* CePd2As2 in I4/mmm: DFT-r2SCAN shortest As–As bond length 2.50 Å, NN Pd–As separation 2.54 Å, NN Ce–As separation 3.27 Å